DFT (PBE) predicts that the (100) surface of Cu$_2$SrSb$_2$ (No. 129) (4.6-Å-thick slab) has a ⟨d$_{NN}$⟩ of 2.701 Å, a z$_{max}$ − z$_{min}$ of the slab's atomic positions of 2.993 Å and a min. internuclear distance of 2.586 Å.
rev-vdW-DF2 predicts that a sheet of MnP2SnS6 (C2) (2 layers) has a ⟨d$_{NN}$⟩ of 2.189 Å, a geometric thickness (center to center of the outermost atoms) of 9.861 Å and an average interlayer spacing of 6.494 Å.
PBE+D3(BJ) gives a free-standing 2D crystal of MoW$_3$S$_6$Se$_2$ (No. 8) (2-layer-thick film) a ⟨d$_{NN}$⟩ of 2.425 Å, a geometric thickness (center to center of the outermost atoms) of 9.460 Å and an average interlayer spacing of 6.149 Å.
DFT (PBEsol) predicts that the (11$\bar{2}$0) surface of Al$_2$CS (No. 160) (5.1-Å-thick slab) has a ⟨d$_{NN}$⟩ of 1.905 Å, a z$_{max}$ − z$_{min}$ of the slab's atomic positions of 3.546 Å and a min. internuclear distance of 1.483 Å.
DFT (PBE) gives the (11$\bar{2}$0) surface of AlGaAsSb (No. 160) (4.2-Å-thick slab) a ⟨d$_{NN}$⟩ of 2.491 Å, a z$_{max}$ − z$_{min}$ of the slab's atomic positions of 2.943 Å and a min. internuclear distance of 2.433 Å.
DFT (PBE) predicts that the (100) surface of Zr$_2$Hf$_3$N$_5$ (No. 12) (4.7-Å-thick slab) has a ⟨d$_{NN}$⟩ of 2.075 Å, a z$_{max}$ − z$_{min}$ of the slab's atomic positions of 3.408 Å and a min. internuclear distance of 2.027 Å.
DFT (PBE) predicts that the (100) surface of FeB-type TiSi (Pnma) (16.3 Å film) has a ⟨d$_{NN}$⟩ of 2.473 Å, a z$_{max}$ − z$_{min}$ of the slab's atomic positions of 14.68 Å and a min. internuclear distance of 2.382 Å.
DFT (PBE) predicts that the (11$\bar{2}$0) surface of Zn$_2$CdSe$_3$ (No. 156) (8.3-Å-thick slab) has a ⟨d$_{NN}$⟩ of 2.471 Å, a z$_{max}$ − z$_{min}$ of the slab's atomic positions of 7.057 Å and a min. internuclear distance of 2.417 Å.
DFT (PBEsol) predicts that the (010) surface of Pd$_2$GeSi (No. 11) (6.9-Å-thick slab) has a ⟨d$_{NN}$⟩ of 2.396 Å, a z$_{max}$ − z$_{min}$ of the slab's atomic positions of 5.259 Å and a min. internuclear distance of 2.343 Å.
DFT-LDA gives the (10$\bar{1}$0) surface of hexagonal Pd$_2$Ge (17.3-Å-thick slab) a ⟨d$_{NN}$⟩ of 2.474 Å, a z$_{max}$ − z$_{min}$ of the slab's atomic positions of 15.53 Å and a min. internuclear distance of 2.389 Å.
r2SCAN meta-GGA gives the (110) surface of V$_3$GeN (No. 63) (5.7-Å-thick slab) a ⟨d$_{NN}$⟩ of 2.005 Å, a z$_{max}$ − z$_{min}$ of the slab's atomic positions of 5.111 Å and a min. internuclear distance of 1.839 Å.
DFT (PBEsol) gives the (11$\bar{2}$0) surface of YKF$_4$ (No. 166) (5.9-Å-thick slab) a ⟨d$_{NN}$⟩ of 2.238 Å, a z$_{max}$ − z$_{min}$ of the slab's atomic positions of 5.261 Å and a min. internuclear distance of 2.088 Å.